DFT results

Formula	Symmetry	Case	Method	Remark	Result
SiC	P6₃mc	C-site N at the C-core 90° partial (Shockley type, basal plane), 4H polytype, Burgers vector 1/3⟨1-100⟩, line along ⟨11-20⟩, glide plane (0001), core structure: glide set, with the single-period reconstruction, one defect per 12.3 Å of line	HSE06 on r2SCAN geometries	the same calculation in r2SCAN missed its lab check in Si; the clean core has a lower form, which was corrected for	defect–dislocation binding energy for q = +1, positive for attraction 0.55 eV
Si	Fd3̄m	Si-site Ge impurity at the 90-degree Shockley partial dislocation, Burgers vector 1/6⟨112⟩, line along ⟨110⟩, glide plane (111), core structure: glide set, with the single-period reconstruction, one defect per 15.4 Å of line	dielectric-dependent r2SCAN hybrid on r2SCAN geometries	the same calculation in r2SCAN missed its lab check	defect–dislocation binding energy for q = 0, positive for attraction 0.09 eV
Ir	Fm3̄m	substitutional Ti on the Ir site at the 1/2⟨110⟩ 60° dislocation, dislocation with b = 1/2⟨110⟩ lying along ⟨110⟩ in the (111) slip plane, defect–image distance 8.1 Å along the line	GGA-PBEsol	the same calculation in r2SCAN missed its lab check in other metals	binding energy to the dislocation (positive = attractive) 0.47 eV